clean bixbyite Y2O3(111) surface, surface Y atom (bonded to 5 O, and to F of the adsorbate; 1.2 Å below the adsorbate-free surface's top heavy atom) beside reacted hexafluoroacetylacetone (enol) (split into C5HF6O2 (on Y) and H (on O)), θ = 0.52 nm⁻² / r2SCAN+rVV10 (remark: other products may be lower) / shortest bond length Y-O 2.21 Å / longest bond length Y-O 2.25 Å / bond length Y-F (to the adsorbate) 2.71 Å